DFT results

According to DFT-LDA, Ca2Rh3Sb in R-3m (on the lattice of Ca2Rh3As) has an average DOS within approximately ±0.2 eV of the Fermi level of 0.534 states/eV per atom.